AgAl4 in C2/m
functional: DFT-HSE06
electronic density of states near the Fermi level (within about 0.4 eV): 0.300 states/eV per atom

SrLaPd₂As₂ in #164
functional: SevenNet-0 (machine-learned potential)
K_0: 70 GPa

WMoS2Se2 in C2/m
functional: rVV10
average volume per atom: 20.1 Å^3/atom

InGaAl₂N₄ in #112
functional: DSH
calculated max. energy gap near E_F: 3.842 eV
calculated energy gap between occupied and unoccupied states: 3.842 eV

YRuZn₂ in #139
functional: DFT-r2SCAN
formation energy: -0.30 eV per atom

PtAu₃In₂ in #12
functional: PET-OMAD-S (machine-learned potential)
remark: doubtful: it relaxed to a cell whose proportions differ from the given one's by over 8%
isotropic shear modulus μ (Hill approximation): 21.79 GPa
Young's modulus (Voigt–Reuss–Hill average): 61.64 GPa
VRH Poisson's ratio: 0.414
longitudinal acoustic velocity (polycrystalline average): 3.143 km s⁻¹
transverse sound velocity v_t of the polycrystalline aggregate: 1.202 km s⁻¹
elastic Debye temperature θ_D: 153.1 K

Pd₃Bi₂S₂ in #199, neutral Pd-on-Bi antisite (Pd_Bi), 28-atom simulation cell, with respect to the elemental phases
functional: DFT (LDA)
remark: doubtful: it includes the strain energy of another functional's geometry
formation energy E_f: 1.87 eV

η-TiNi₃ in #194
functional: DFT-PBEsol
formation energy: -0.51 eV per atom
expt.: formation enthalpy -140.3 kJ/mol, or -0.3635 eV/atom

Bi₃Se₄ in #166, Ca incorporated on the Bi sublattice (Ca_Bi) (site 2 of 2), 1 out of 12
functional: r2SCAN+D3(BJ)-ATM
electronic density of states near the Fermi level (within about 0.4 eV): 0.300 states/eV per atom

Sc₅AlN₆(010) in #65, d_slab = 19.8 Å
functional: DFT-r2SCAN
valence band maximum below the vacuum level: 3.45 eV

BaGaSnSb3 in P21/m
functional: PET-OMAD-S (machine-learned potential)
remark: doubtful: it relaxed to a cell whose proportions differ from the given one's by over 8%
lowest optical-branch frequency at the BZ center (negative for an imaginary mode): 31.03 cm-1

CeRuSn in C2/m, (001) surface, 19.2 Å film
functional: DFT-HSE06
work function Φ: 4.12 eV

InCo₃N in #221
functional: N12
net spin moment: 0.52 μB/atom

SnPt₇Al₄ in #8, close dopant pair
functional: DFT-r2SCAN
a: 10.97 Å
b-axis lattice constant: 7.834 Å
unit cell dimension c: 10.29 Å
shortest Sn···Sn pair distance d_min: 2.983 Å

In₂Te(110) in #12, d_slab = 8.2 Å
functional: DFT-HSE06
calculated lowest direct band-gap energy E_dir: 0.643 eV

γ-tellurium dioxide, Se incorporated on the O sublattice (Se_O) (next to 1 Te), 1 out of 16
functional: DFT-r2SCAN
substitution energy E_sub: 2.43 eV